## monoclinic purple tungsten oxide (space group P2/m), +0.75% isotropic strain within the (001) plane
MS-PBEl results
average DOS within approximately ±0.4 eV of the Fermi level: 0.187 states/eV per atom

## Nb4AlC3 (space group P63/mmc)
rev-vdW-DF2 results
average DOS within approximately ±0.4 eV of the Fermi level: 0.316 states/eV per atom

## tetragonal manganese(II) hydride (space group I4/mmm)
rVV10 results
remark: not the ground state
average DOS within approximately ±0.4 eV of the Fermi level: 0.654 states/eV per atom
largest on-site spin moment: 2.121 Bohr magnetons
E_MCA (positive: easy axis, negative: easy plane): -0.203 meV per atom
MCA energy density (+ easy axis, − easy plane): -5.290 MJ/m³
orbital moment of the most magnetic element: 0.020 Bohr magnetons

## Sc3RuCoAl3Ga (space group Pm), Pm order with 67% unlike pairs
r²SCAN results
average DOS within approximately ±0.4 eV of the Fermi level: 0.526 states/eV per atom
total energy with respect to the P-6-ordered phase: 27.54 meV per atom

## orthorhombic MoPdB2 (space group Pnma)
r²SCAN results
average DOS within approximately ±0.4 eV of the Fermi level: 0.247 states/eV per atom

## monoclinic ordered Al0.5In0.5Bi2Se4 (space group P2/m)
HSE06 results
average DOS within approximately ±0.4 eV of the Fermi level: 0.293 states/eV per atom

## tetragonal Ba2MnZn2As2O2 (space group I4/mmm), spin polarization neglected
LDA results
average DOS within approximately ±0.4 eV of the Fermi level: 0.585 states/eV per atom

## monoclinic La6GeTe3S2 (space group C2/m)
r2SCAN+SOC results
average DOS within approximately ±0.4 eV of the Fermi level: 0.459 states/eV per atom

## orthorhombic PbBi3O7 (space group C2221)
OFR2 results
remark: doubtful: the average over energy may be far from the value at the Fermi level itself, and can even change the other way
average DOS within approximately ±0.4 eV of the Fermi level: 0.298 states/eV per atom

## cubic Ti2Co (space group Fd-3m)
TM results
average DOS within approximately ±0.4 eV of the Fermi level: 1.207 states/eV per atom

## monoclinic InGaAlSb3 (space group Cm)
PBEsol results
average DOS within approximately ±0.4 eV of the Fermi level: 0.485 states/eV per atom

## rhombohedral Sc6TaO12 (space group R-3)
r²SCAN results
average DOS within approximately ±0.4 eV of the Fermi level: 0.583 states/eV per atom

## monoclinic Ba3Cu4Sb4 (space group C2/m), pressurized to 4 GPa
PBEsol results
average DOS within approximately ±0.4 eV of the Fermi level: 0.256 states/eV per atom

## tetragonal Nb4Ru2NiAl9 (space group P4mm)
r²SCAN results
average DOS within approximately ±0.4 eV of the Fermi level: 0.624 states/eV per atom
G_H: 69.76 GPa
Hill-averaged Young's modulus: 182.3 GPa
elastic stiffness c11: 233.8 GPa
elastic stiffness c12: 114.3 GPa
elastic stiffness c13: 128.5 GPa

## monoclinic ordered SrMg0.25Zn0.75Ge (space group C2/m)
r²SCAN results
average DOS within approximately ±0.4 eV of the Fermi level: 0.196 states/eV per atom
total energy with respect to the Imm2-ordered phase: 0.099 meV per atom

## Mn3PtPdNi7 (space group Pmmm), at 3 GPa
WC results
average DOS within approximately ±0.4 eV of the Fermi level: 1.072 states/eV per atom
spin polarization near E_F: 7.30 %
largest on-site spin moment: 3.221 Bohr magnetons